First-principles data

* L12 AgPt₃ (#221): SCAN (remark: doubtful) density of states within about 0.2 eV of the Fermi level 0.841 states/eV per atom
* GaLiSTe (#156): r²SCAN+D3(BJ) density of states within about 0.2 eV of the Fermi level 0.295 states/eV per atom
* Ta₂HfGe₂ (#127), under uniaxial strain of +2% in the [110] direction: PBEsol density of states within about 0.2 eV of the Fermi level 0.291 states/eV per atom, energy relative to the unstrained cell 5.054 meV/atom, uniaxial stress, positive in tension 4.610 GPa
* Bi₂Sn₂Mg (#36): r²SCAN-L density of states within about 0.2 eV of the Fermi level 0.416 states/eV per atom